First-principles data

1. bare Rh(111), surface Rh atom (bonded to 9 Rh, and to O of the adsorbate; 0.1 Å above the adsorbate-free surface's top heavy atom) beside intact adsorbed iPrOH, coverage 1.01 per nm²: r²SCAN ΔSCF on r²SCAN+rVV10 geometries rhodium 3d5/2 electron binding energy below the Fermi level after calibration against a single experimental peak 307.03 eV, Rh 3d5/2 BE shift from the substrate signal -0.19 eV, Rh 3d5/2 BE shift from the substrate line (initial-state part only) -0.25 eV, ΔBE_final(Rh 3d5/2) vs. substrate peak 0.06 eV
2. amorphous Si44N62H26 (a model of SiN:H at 20 at.% H concentration), reaction Si-H + HBr → Si-Br + H2 of one molecule with one Si-H bond, at one 1.48 Å bond picked for a low transition state, with the attacked Si bonded to H at 1.48, N at 1.72, N at 1.73 and N at 1.75 Å, and the leaving H to 1 Si, in the product: r²SCAN+rVV10 (remark: the glass is a bond-switching model) QTAIM charge of the attacked Si center 3.00 e, partial charge (Bader) on the molecule's Br -0.70 e
3. amorphous In-Zn oxide (In:Zn = 1:3), Zn atom (bonded to 4 O; 3.70 Å from the defect) at an O vacancy holding one H (charge -1; as H on metal; the missing O was bonded to 1 In and 3 Zn; nearest metals Zn at 1.5 Å, Zn at 1.8 Å, In at 2.0 Å, Zn at 2.5 Å and Zn at 3.1 Å): LAK on r²SCAN geometries (remark: such values missed their lab check; a learned potential made the glass; it may ionize in a larger cell; metals trap two of the electrons, and in HSE06 such forms are almost never as stable as charge +1) ⁶⁷Zn quadrupolar coupling constant C_Q 22.4 MHz
4. monoclinic ZrO2 (P21/c), Fe on Zr's site, charge +1, spin 5/2, about C1 symmetry, nucleus: O with 1 Fe at 2.22 Å and 2 Zr at 2.25 to 2.28 Å, 2.22 Å from the atom with the most spin: r²SCAN on HSE06 geometries (remark: in a test radical the isotropic part was over 25% off the all-electron value) isotropic ¹⁷O hyperfine constant A_iso -29.5 MHz, anisotropic ¹⁷O hyperfine coupling constant b (A∥ = a + 2b) -22.5 MHz
5. CF3C(O)CHC(CF)O on Ru(0001): optB88-vdW//rev-vdW-DF2 (remark: the same calculation in rev-vdW-DF2 missed its lab check) formation energy relative to H2O(g), CH4(g), HF(g) and H2(g) 7.28 eV
6. α-Al2O3 (R-3c), zinc interstitial defect (Zn_i), lowest-energy structure on the migration pathway: DFT (PBEsol) (remark: a rival form or path lies close; not checked against measurements) relaxation volume (charge state +2, electron reservoir at the VBM) 12.6 Å3, relaxation volume at charge +2, Fermi level at the bottom of the conduction band 29.0 Å3
7. Ni2Al3 (P-3m1), off-center substitutional N at the Ni site: DFT (PBEsol) (remark: not checked against measurements) formation energy above that of the most favorable N site, at the Ni-rich extreme where the formation energy of a native defect falls to zero 0.10 eV, formation energy above that of the most favorable N site, at the Al-rich extreme where the formation energy of a native defect falls to zero 0.00 eV, ΔEf relative to the most stable N site (midpoint chemical potentials) 0.00 eV
8. α-cristobalite SiO2(101) with 4.9 single Si-OH groups per nm², reaction O-H* + Si2H6 → O-SiH3* + SiH4 (first ligand exchange), surface cell area 1.63 nm²: ωB97M-V//r²SCAN+rVV10 with a CCSD(T) cluster correction (remark: not checked against measurements) ΔE_ads before reaction (negative if bound) -0.39 eV, energy of the separated products relative to the separated reactants -1.12 eV, product-complex energy relative to the separated reactants (products adsorbed, not yet desorbed) -1.39 eV, ΔE_des of the gaseous product 0.26 eV
9. amorphous InGaZnO4 with 6.9 OH/nm², reaction O-H* + O-Zr(NMe2)3* → (O)2Zr(NMe2)2* + HNMe2 (later ligand exchange; following O-H* + Zr(NMe2)4 → O-Zr(NMe2)3* + HNMe2; the grafted Zr is bonded to one O and one OH of the surface), surface cell area 1.16 nm²: RPBE//r²SCAN+rVV10 (remark: r2SCAN+rVV10 missed its lab check on barriers; a lower path may exist; may be largely strain; one patch of a glass that a learned potential made; other bonds change too; the saddle may be that of another motion) Ea,rev (from adsorbed products) 0.94 eV, overall energy barrier including desorption (largest rise from any state to a later one) 0.12 eV
10. perovskite SrTiO3:Zr (1 Zr_Ti per 4 f.u.), (001) epitaxial film at a biaxial misfit strain of +1%, P1 phase, pseudocubic axes chosen so that a ≤ b: DFT-LDA (remark: not checked against measurements; for one orientation of the dopants; the cell is polar, so this may be a frozen ferroelectric's response; omits the quantum motion that keeps real SrTiO3 non-polar; includes local shifts around the defects) ionic polarization P_ion (nominal charges) 17.7 μC/cm²
11. clean (001) surface of monoclinic HfO2, ordered monolayer of the phosphonic acid C10H6F17O3P (R-PO(OH)2 → RPO3H* + H*, R = 1H,1H,2H,2H-perfluorodecyl, H* on a surface anion), 3.79 molecules/nm², 1 per cell: rev-vdW-DF2 (remark: not checked against measurements; includes a rearrangement of the surface) grafting energy per molecule from the vapour onto the ungrafted surface (favourable when negative) -4.14 eV, energy change per unit area on reaction of the gas with the uncoated surface (negative if energy is released) -15.7 eV/nm²
12. Rh_2 on O-terminated TiN(111), O filling every site of the next N layer, lowest-energy isomer identified, without surface reaction: r²SCAN+rVV10 (remark: this method missed its lab check; rests on an intact structure that is metastable against reacting with the surface; an idealized termination) per-atom dissociation energy of the supported cluster into isolated adatoms 0.19 eV, E_detach (one atom to an isolated adatom) 0.39 eV, ΔE per atom relative to bulk metal 3.27 eV, energy released per atom on forming the adsorbed cluster from free gas-phase atoms (positive if exothermic) 2.52 eV
13. single germanium solute atom on a substitutional site 2.1 Å below the (111) surface of copper: RPBE on rescaled rev-vdW-DF2 geometries (remark: the same calculation in rev-vdW-DF2 missed its lab check on pure metals) Ge-for-Cu substitution energy vs. solid germanium and copper 0.10 eV, segregation energy ΔE_seg referenced to a like site 4.1 Å beneath the surface (negative values favour this site) 0.07 eV
14. bare Mo(110), reaction Ru(tmm)(CO)3 → C7H5O3Ru* + H* (by C-H scission; Ru(tmm)(CO)3 = tricarbonyl(trimethylenemethane)ruthenium), 1.12 nm² cell: rev-vdW-DF2//r²SCAN+rVV10 (remark: r2SCAN+rVV10 missed its lab check on barriers) apparent barrier (transition state vs. separated reactants) -4.61 eV
15. short-circuited LaNiO3(001)/Hf0.5Zr0.5O2(001)/LaNiO3(001) capacitor with a polar Pca2_1 film and LaO-terminated electrodes, 8 cation planes thick, ordered alloy, cubic perovskite LaNiO3 strained to fit the film, abrupt single-domain model, polarization counted from cubic fluorite: HSE06 band edges on the r²SCAN+rVV10 line-up (remark: this method missed its lab check; the electrode is strained by up to 6.2%; an electrode reconstructed) φBn at the interface where P points from the electrode into the film 3.36 eV, conduction-band offset from the electrode Fermi level (P toward the interface) 3.03 eV, hole injection barrier at the electrode from which the polarization points away 2.38 eV, hole barrier height for polarization directed toward the interface 2.70 eV
16. loss of one Mn atom from Mn(OH) to give OH in the gas phase: B2GP-PLYP-D3(BJ)//ωB97X-D3(BJ) (remark: not checked against measurements) BDE(0 K) 3.21 eV